DFT results

TlSbF₄ (space group P2₁/c) by r2SCAN with spin–orbit coupling => r2SCAN gap with the coupling 4.14 eV